Simulation summary

Task: estimate the r2SCAN+rVV10 result for a Cl atom (bonded to W) of intact adsorbed WCl5 on bare Mo(110) surface (surface coverage 0.89 nm⁻²) (remark: at best metastable, as a reacted form is lower).
Answer: r(Cl-W) 2.39 Å and z − z(top heavy atom of the adsorbate-free surface) 4.6 Å